* V_O+H+F near the interface of amorphous HfO₂ on amorphous SiO₂, 0.3 Å from interface 1 on the amorphous HfO₂ side: TASK (remark: one site in one model; the same calculation in HSE06 missed its lab check) (+2/0) charge transition level above the VBM of amorphous HfO₂ 2.45 eV
* O vacancy with added H near the amorphous HfO₂/amorphous Al₂O₃ interface, 1.9 Å from interface 1 on the amorphous Al₂O₃ side: TASK (remark: one site in one model; the passivant doesn't stay bonded at the defect; the same calculation in HSE06 missed its lab check) (+3/+1) charge transition level above the VBM of amorphous HfO₂ 2.29 eV